DFT results

1. rutile SnO2 [P42/mnm], Zn on Sn's site next to a vacancy of O, charge +1, spin 1/2, about Cs symmetry, nucleus: Sn with 5 O at 1.95 to 2.04 Å, 3.93 Å from the atom with the most spin: PBEsol on HSE06 geometries (remark: the isotropic part lacks core polarization) isotropic ¹¹⁹Sn hyperfine coupling a 14.3 MHz, axial ¹¹⁹Sn hyperfine coupling b (A∥ = a + 2b) -0.15 MHz